With r2SCAN meta-GGA, we obtain for Hf4Ni3Pt (Pmm2) a G-modulus of 43.6 GPa, an elastic modulus (E) of 121 GPa, a Poisson coefficient of 0.38, a mass density of 13.5 g cm⁻³, an inverse volume compressibility of 168 GPa and a universal anisotropic index of 5.3.